1. Al4InGa3N8 (space group Cm, No. 8): SevenNet-l3i5+D3(BJ) (machine-learned potential) excess enthalpy over a mechanical mixture of P3m1 AlGaN2 and P3m1 AlInN2 9.047 meV/atom